First-principles data

r2SCAN run on Pt3Ag2 [R-3m, No. 166] finished: density = 16.76 g/cm³, energy above competing phases = 22 meV/atom, cohesive energy = 4.60 eV/atom, states at Fermi level = 0.75 per eV per atom
r²SCAN+rVV10 run on KCuTiTe3 [P21/m] finished: density = 5.30 g/cm³, energy above competing phases = 12 meV/atom, cohesive energy = 3.72 eV/atom
a search for surface states (r²SCAN+rVV10) run on Ag2Ga2Se3S [C2, No. 5], face: (0 0 1) finished: theoretical part of the gap that surface states fill = 0.01 eV, theoretical reach of filled surface states into the gap = 0.01 eV, theoretical reach of empty surface states into the gap = 0.00 eV
r2SCAN run on MnCo5 [P-62m, No. 189] finished: volume = 11.2 Å³/atom
HSE06 run on Ag8Mg3Ga4MoF28 [Pm, No. 6] finished: theoretical least direct gap = 1.06 eV
r2SCAN run on Sc16Mo7TeO48 [Fmmm], (010) surface finished: surface energy = 0.96 J/m2
r²SCAN+rVV10 run on Ta3Nb2Re [Cmmm, No. 65] finished: bulk modulus = 221 GPa
r2SCAN run on Co2MnGe [Fm-3m], (210) surface finished: work function = 4.15 eV
r2SCAN run on Nb2NiSi2 [Immm, No. 71], (1 2 1) slab finished: adsorption energy of whole H2 in r2SCAN = -0.49 eV
r2SCAN run on Zr6Pb2O [P4/mnc, No. 128], (0 0 1) slab finished: surface energy = 1.35 J/m2
r2SCAN run on Mn4Fe2Ga3 [P-3m1, No. 164], (01-12) slab finished: surface energy = 1.49 J/m2
r2SCAN run on PdZr7Ge8O32 [C2] finished: shear modulus = 86 GPa, Young's modulus = 226 GPa